First-principles data

Compound  Symmetry  Theory  Remark  Result
AlCrIr2  I4/mmm  DFT-r2SCAN  -  DOS(EF) 0.40 per eV per atom
In3Au4Ba2Sb  P-4m2  DFT-r2SCAN  -  barium 5d density of states at the Fermi energy per eV per barium atom 0.77; gold 5d density of states at the Fermi energy per eV per gold atom 0.12; indium 5s density of states at the Fermi energy per eV per indium atom 0.086; indium 5p density of states at the Fermi energy per eV per indium atom 0.90; antimony 5s density of states at the Fermi energy per eV per antimony atom 0.14; antimony 5p density of states at the Fermi energy per eV per antimony atom 0.44
Al2Co3Zr  P4/mmm  DFT-r2SCAN  -  largest sphere-integrated spin magnetic moment 1.14 Bohr magnetons
Sc2Pr2BaO7  P4_2/mnm  DFT-r2SCAN  4f levels left out  band gap pressure coefficient 17.9 meV/GPa; theoretical hydrostatic deformation potential of the gap (dE_g/dlnV) -2.60 eV; theoretical volume deformation potential of the minimum direct band gap -2.09 eV; bulk modulus B 145 GPa
TaS2BrCl  P-1  DFT-HSE06  -  theoretical smallest direct gap 2.40 eV; theoretical band gap with SOC 2.36 eV; theoretical minimum vertical band gap in the presence of SOC 2.38 eV
Sn3CuNb5  P6_3/mcm  DFT-r2SCAN  -  Drude plasma energy ħΩ_p 2.46 eV; Fermi velocity vF (rms) 3.03 ×10⁵ m/s; ρ·λ 27.2 ×10⁻¹⁶ Ω m²; lowest free-carrier plasma energy 2.26 eV; maximum plasma frequency 2.82 eV; resistivity–mean free path product along the best axis 20.8 ×10⁻¹⁶ Ω m²
SnPtMgCa  Cmc2_1  DFT-r2SCAN  -  unscreened free-carrier plasma energy ħω_p 3.83 eV; smallest eigenvalue of the unscreened plasma frequency tensor 3.36 eV; energy of the lowest plasmon mode 12.44 eV; solar absorptance of an opaque sample 46 %; luminous transmittance T_lum for a 10 nm thin film 33 %; spectral width of the indefinite-permittivity range 0.00 eV
C30H34O8  C2  r²SCAN+rVV10  -  ΔHf -0.23 eV per atom
Sc8As3Te4S  R-3m  DFT-r2SCAN  -  elastic tensor component C11 145 GPa; elastic tensor component C12 39.1 GPa; elastic tensor component C13 51.5 GPa; elastic tensor component C33 136 GPa; elastic tensor component C44 62.2 GPa; elastic tensor component C14 -17.1 GPa
RhI3 (rhodium(III) iodide)  C2/m  r²SCAN+rVV10  -  mean atomic volume 32.5 A^3/atom
Li2HfS3  C2/m  DFT-r2SCAN  -  bulk modulus B 52 GPa
AuPd2Mo  R3m  DFT-r2SCAN  -  spectral width of the indefinite-permittivity range 0.00 eV; average interband ε₂ between 800 and 2500 nm 50
ordered Rb0.5K0.5NaSe  P4mm  r²SCAN+rVV10  -  basal-plane hole effective mass 1.4 m_e; hole effective mass along the c axis 18 m_e
Sr3Mn2IrO9  P-3m1  r²SCAN+U  -  avg. Bader vol. (Sr) 15.6 Å³; avg. Bader vol. (Mn) 7.2 Å³; avg. Bader vol. (Ir) 10.3 Å³; avg. Bader vol. (O) 12.0 Å³
Nd2GeCl2  P-3m1  r²SCAN+rVV10  -  electron effective mass m* 0.28 m_e
LuNbO4 (lutetium niobate)  P2/c  DFT-r2SCAN  -  non-SOC r2SCAN band gap 3.84 eV
UHSeI  R3m  r²SCAN+rVV10  -  selenium 4p band centre (filled states only, valence band top at zero) -2.07 eV; electron occupation of the 5p subshell per iodine atom 4.9; iodine 5p band centre (filled states only, valence band top at zero) -3.13 eV
Ir2NiCr  Pmmm  DFT-r2SCAN  -  local magnetic moment on Ir 0.19 Bohr magnetons
BiInMg6  P4/mmm  DFT-r2SCAN  -  unscreened free-carrier plasma energy ħω_p 6.70 eV; smallest eigenvalue of the unscreened plasma frequency tensor 6.43 eV; energy of the lowest plasmon mode 11.80 eV; −Re(ε)/Im(ε) at a wavelength of 633 nm 0.56; solar absorptance of an opaque sample 25 %; luminous transmittance T_lum for a 10 nm thin film 14 %
AuInGeS3  Cmcm  r²SCAN + spin-orbit coupling  -  VB spin splitting 0.00 meV; coefficient α of the SOC-induced valence-band spin splitting 0.00 eV Å; spin splitting of the conduction band 0.00 meV; linear spin-splitting coefficient of the conduction band 0.00 eV Å
C25H27N3O4  P1  r²SCAN+rVV10  -  conduction-band effective mass along a 3.7 m_e
Cs4AgI2Cl  P2/m  DFT-HSE06  -  theoretical band-gap energy 2.64 eV
GaInZnTeS3  P1  r²SCAN+rVV10  -  bulk modulus B 44 GPa
GeV2O4F2  Pnma  DFT-HSE06  -  largest unsigned sphere-projected magnetic moment among vanadium sites 1.51 Bohr magnetons